{"compound": "hexagonal OsPZr", "space_group": "P-62m", "method": "r²SCAN", "⟨V_Bader⟩(Zr) [Å³]": 12.5, "⟨V_Bader⟩(Os) [Å³]": 17.9, "⟨V_Bader⟩(P) [Å³]": 15.6}
{"compound": "Mg2Rh3Ga", "space_group": "P-3m1", "method": "r²SCAN", "small-sphere absorption in water over the 400–700 nm range [μm²/μm³]": 21, "small-sphere absorption in water over the 700–1350 nm range [μm²/μm³]": 7.6}
{"compound": "Ba3Ca3As2P4", "space_group": "P-62m", "method": "r2SCAN+rVV10 shifted to the HSE06 gap", "refractive index perpendicular to the c axis at 589 nm": 2.93, "refractive index nc at 589 nm": 4.03}
{"compound": "monoclinic Ca2La3Pt2", "space_group": "C2/m", "method": "r²SCAN", "second-order elastic constant C44 [GPa]": 23.6, "second-order elastic constant C55 [GPa]": 14.9, "second-order elastic constant C66 [GPa]": 20.1, "second-order elastic constant C15 [GPa]": 5.8, "second-order elastic constant C25 [GPa]": -0.5, "second-order elastic constant C35 [GPa]": 5.3}
{"compound": "triclinic C12H18ClIrO", "space_group": "P-1", "method": "r2SCAN+rVV10 shifted to the HSE06 gap", "refractive index at 589 nm at 24° to the c axis": 1.71, "refractive index at 589 nm for light polarized at 10° to b": 1.80, "refractive index at 589 nm for light polarized at 30° to a": 1.90}
{"compound": "C15H16Cl4S2Sn", "space_group": "C2/c", "method": "r2SCAN+rVV10", "electron effective mass m* [m_e]": 1.20}
{"compound": "orthorhombic ordered BaSe0.75S0.25", "space_group": "Cmmm", "method": "HSE", "calculated band gap [eV]": 2.85}
{"compound": "SrScAu2Ga2", "space_group": "P-3m1", "method": "r²SCAN", "principal EFG component Vzz at the Sr site [×10²¹ V/m²]": -4.20, "quadrupole asymmetry parameter for strontium": 0.00, "size of the Sr NMR quadrupolar coupling CQ [MHz]": 31.0, "highest Sr NQR frequency [MHz]": 5.16, "principal EFG component Vzz at the Sc site [×10²¹ V/m²]": 1.53, "quadrupole asymmetry parameter for scandium": 0.00}
{"compound": "Ba6Cu2Zn", "space_group": "Immm", "method": "r²SCAN", "nearest-neighbour Cu–Cu distance [Å]": 2.41, "NN Ba–Cu separation [Å]": 3.35, "NN Ba–Zn separation [Å]": 3.53}
{"compound": "monoclinic Te9V2", "space_group": "C2/c", "method": "r2SCAN+rVV10", "⟨V_Bader⟩(V) [Å³]": 11.2, "⟨V_Bader⟩(Te) [Å³]": 36.0}
{"compound": "ScIr6Si4", "space_group": "P-6m2", "method": "r²SCAN", "ε″ (interband, 3 eV)": 15, "ε″ (interband, 5 eV)": 11}
{"compound": "tetragonal CeMn2O5Ra", "space_group": "P4/mmm", "method": "r2SCAN+U", "principal EFG component Vzz at the Ra site [×10²¹ V/m²]": 23.3, "quadrupole asymmetry parameter for radium": 0.03, "principal EFG component Vzz at the Mn site [×10²¹ V/m²]": 1.35, "quadrupole asymmetry parameter for manganese": 0.20, "size of the Mn NMR quadrupolar coupling CQ [MHz]": 10.8, "highest Mn NQR frequency [MHz]": 3.21}